1. NaYSiO4 (Pnma): r2SCAN density 3.69 g/cm³, energy above competing phases -30 meV/atom, cohesive energy 6.25 eV/atom
2. NiGe(OH)6 (P2_1): r²SCAN+U density 3.44 g/cm³, energy above competing phases 16 meV/atom
3. hafnium copper arsenide HfCu2As2 (P-3m1): r²SCAN+rVV10 density 9.07 g/cm³, energy above competing phases 18 meV/atom, cohesive energy 4.74 eV/atom, states at Fermi level 0.12 per eV per atom
4. intermetallic Cs2RbPd3In5 (P-3m1): r²SCAN+rVV10 density 4.94 g/cm³, energy above competing phases 53 meV/atom, cohesive energy 2.99 eV/atom, states at Fermi level 0.48 per eV per atom
5. PoO2 (Pbca): r2SCAN density 8.83 g/cm³, energy above competing phases -141 meV/atom, cohesive energy 3.71 eV/atom; vs experiment: PoO2 (Fm-3m): density 8.96 g/cm³
6. Ta2SiTe2Se2 (P21/c): r²SCAN+rVV10 density 7.79 g/cm³, energy above competing phases 26 meV/atom, cohesive energy 5.13 eV/atom
7. TaSb3O10 (P1): r2SCAN density 7.17 g/cm³, energy above competing phases -6 meV/atom, cohesive energy 4.95 eV/atom
8. Cd2SbI (I-42d): r²SCAN+rVV10 density 5.30 g/cm³, energy above competing phases 48 meV/atom, cohesive energy 1.99 eV/atom
9. gallium rhodium oxide Ga3RhO6 (P2_1/m): r2SCAN density 6.30 g/cm³, energy above competing phases 16 meV/atom, cohesive energy 4.88 eV/atom
10. K2NaSrCaY3Mn4O16 (P-1): r2SCAN density 4.78 g/cm³, energy above competing phases 37 meV/atom, cohesive energy 5.45 eV/atom
11. Li3EuNb20O31N (P1): r2SCAN density 5.63 g/cm³, energy above competing phases 128 meV/atom, cohesive energy 6.53 eV/atom
12. Cd(OH)F (P63mc): r²SCAN+rVV10 density 5.37 g/cm³, energy above competing phases 53 meV/atom, cohesive energy 3.52 eV/atom
13. platinum gallium selenide PtGaSe (P2_13): r²SCAN+rVV10 density 10.20 g/cm³, energy above competing phases 160 meV/atom, cohesive energy 4.41 eV/atom, states at Fermi level 0.70 per eV per atom
14. titanium vanadium carbide Ti3VC4 (Pm-3m): r2SCAN density 5.11 g/cm³, energy above competing phases 28 meV/atom, states at Fermi level 0.29 per eV per atom
15. intermetallic PaPt2In (Amm2): r2SCAN density 14.82 g/cm³, energy above competing phases 73 meV/atom, cohesive energy 5.90 eV/atom, states at Fermi level 0.89 per eV per atom
16. Na6SeS5 (P-62m): r²SCAN+rVV10 density 2.38 g/cm³, energy above competing phases 3 meV/atom, cohesive energy 3.08 eV/atom